First-principles data

Calculations on sulfur replacing phosphorus (S_P) in Zr5Pb3P [P63/mcm] (substituted fraction x = 1/4) with DFT (PBEsol) yield a substitutional energy of -0.43 eV.

With r2SCAN meta-GGA, we obtain for selenium replacing sulfur (Se_S) in Mg4STe3 [Pmn21] (substituted fraction x = 1/4) a substitutional energy of 0.34 eV.

With MS-PBEl, we obtain for Ge substituting for V in Ba3V2O8 [R-3m] (1 in 8) (remark: doubtful: it includes the strain energy of another functional's geometry) a substitutional energy of 5.30 eV.

Calculations on phosphorus replacing nitrogen (P_N) in Ca2N [R-3m] (substituted fraction x = 1/16) with HSE06 hybrid DFT yield a substitutional energy of 0.16 eV.

Calculations on calcium replacing ytterbium (Ca_Yb) in MgYbGa4 [P-6m2] (substituted fraction x = 1/6) with PET-OMat-S (machine-learned potential) yield a substitutional energy of 0.09 eV.

With DFT-LDA, we obtain for copper replacing platinum (Cu_Pt) (next to 3 Al and 5 Ru) in Ru3Pt4NiAl4 [Cm] (substituted fraction x = 1/12) (remark: doubtful: it includes the strain energy of another functional's geometry) a substitutional energy of 1.30 eV.

Calculations on Cd substituting for Ir in IrSn [P-3m1] (1 in 18) with DFT (PBEsol) yield a substitutional energy of 0.37 eV.

Calculations on zirconium replacing niobium (Zr_Nb) in NbVF6 [Fm-3m] (substituted fraction x = 1/4) with r2SCAN+rVV10 (remark: not the ground state) yield a substitutional energy of -4.22 eV.

With r2SCAN-L, we obtain for tin replacing vanadium (Sn_V) in VWTaC3 [P3m1] (substituted fraction x = 1/4) (remark: doubtful: it includes the strain energy of another functional's geometry) a substitutional energy of 5.21 eV.

Calculations on hydrogen replacing oxygen (H_O) (site 1 of 2) in CdBi2PbO6 [R3] (substituted fraction x = 1/24) with HSE06 hybrid DFT (remark: doubtful: the cells may differ in a second way, such as a distortion that only some of them made, so their differences needn't come from the stated change) yield a substitutional energy of 2.71 eV.

Calculations on tellurium replacing selenium (Te_Se) in MgZn3Se4 [P-43m] (substituted fraction x = 1/16) with r2SCAN+D3(BJ)-ATM yield a substitutional energy of 0.80 eV.

With rVV10, we obtain for tellurium replacing selenium (Te_Se) (site 5 of 8) in ZrSn4S2Se8 [P3m1] (substituted fraction x = 1/24) a substitutional energy of 0.51 eV.

Calculations on iron replacing niobium (Fe_Nb) in Cs2NbBr2I4 [I4/mmm] (substituted fraction x = 1/4) with HSE06 hybrid DFT (remark: doubtful: it includes the strain energy of another functional's geometry) yield a substitutional energy of -0.52 eV.

With r2SCAN meta-GGA, we obtain for aluminum replacing zinc (Al_Zn) in Sr2ZnNSb [P21/m] (substituted fraction x = 1/8) (remark: doubtful: the cell's symmetry or starting geometry may have kept it from a lower structure) a substitutional energy of 0.18 eV.

Calculations on tellurium replacing sulfur (Te_S) (site 1 of 5) in Cs2Ba3Cu2Sb2S10 [P-1] (substituted fraction x = 1/20) with r2SCAN meta-GGA yield a substitutional energy of 0.85 eV.

Calculations on Au substituting for Al (next to 10 Al and 2 Mo) in MoAl5 [C2/c] (1 in 30) with DFT (PBEsol) yield a substitutional energy of -0.47 eV.

With r2SCAN+D3(BJ)-ATM, we obtain for antimony replacing tellurium (Sb_Te) (site 1 of 2) in Li2In2STe3 [C2] (substituted fraction x = 1/12) (remark: doubtful: it includes the strain energy of another functional's geometry) a substitutional energy of 1.59 eV.

With DFT (PBEsol), we obtain for Cr substituting for Al (6-fold site) in sillimanite (Al2SiO5) [Pnma] (1 in 8) a substitutional energy of 3.07 eV.

Calculations on tin replacing aluminum (Sn_Al) (next to 1 As and 3 P) in Ga3Al3P5As [P2] (substituted fraction x = 1/6) with DFT-LDA (remark: doubtful: it includes the strain energy of another functional's geometry) yield a substitutional energy of 1.95 eV.

With r2SCAN+SOC, we obtain for lead replacing tin (Pb_Sn) (site 4 of 4) in Ag9Cu3Sn4 [Pm] (substituted fraction x = 1/8) (remark: doubtful: it includes the strain energy of another functional's geometry) a substitutional energy of 0.31 eV.

With DFT (PBEsol), we obtain for niobium replacing hafnium (Nb_Hf) in Sc5HfCu4 [P4/mmm] (substituted fraction x = 1/4) a substitutional energy of 0.29 eV.

Calculations on Cd substituting for Ga (3-fold site) in Ba2Sr3InGa5 [P-6m2] (1 in 20) with r2SCAN meta-GGA yield a substitutional energy of 0.41 eV.

Calculations on silicon replacing ruthenium (Si_Ru) in orthorhombic RuB2 (substituted fraction x = 1/8) with r2SCAN meta-GGA yield a substitutional energy of 3.07 eV.

With r2SCAN meta-GGA, we obtain for Y substituting for Lu in LuPdSn [P31m] (1 in 9) a substitutional energy of -0.19 eV.

With optPBE-vdW, we obtain for indium replacing tin (In_Sn) in La3Ir2PtSn3 [P31m] (substituted fraction x = 1/9) (remark: doubtful: it includes the strain energy of another functional's geometry) a substitutional energy of 0.33 eV.

With r2SCAN+SOC, we obtain for silicon replacing indium (Si_In) in La3InO [R-3m] (substituted fraction x = 1/7) (remark: doubtful: it includes the strain energy of another functional's geometry) a substitutional energy of 0.60 eV.

Calculations on tantalum replacing zirconium (Ta_Zr) in ZrAg2 [I4/mmm] (substituted fraction x = 1/9) with DFT (PBEsol) yield a substitutional energy of 1.68 eV.

With MACE-MPA-0 (machine-learned potential), we obtain for phosphorus replacing oxygen (P_O) (site 2 of 2) in m-LaNbO4 (substituted fraction x = 1/16) a substitutional energy of 6.39 eV.

With HSE06 hybrid DFT, we obtain for Nb substituting for Zr in Zr2GaN [P63/mmc] (1 in 16) (remark: doubtful) a substitutional energy of 0.93 eV.

Calculations on tellurium replacing magnesium (Te_Mg) in bridgmanite (MgSiO3) (substituted fraction x = 1/8) with vdW-DF-cx (remark: doubtful: it includes the strain energy of another functional's geometry) yield a substitutional energy of 9.94 eV.

Calculations on sulfur replacing selenium (S_Se) (6-fold site) in Sc6ZrSe8 [I4/mmm] (substituted fraction x = 1/16) with PET-MAD-S 1.6 (machine-learned potential) yield a substitutional energy of -0.65 eV.

With r2SCAN meta-GGA, we obtain for arsenic replacing tellurium (As_Te) in HfVS2Te2 [P2/m] (substituted fraction x = 1/8) (remark: doubtful: it includes the strain energy of another functional's geometry) a substitutional energy of 0.98 eV.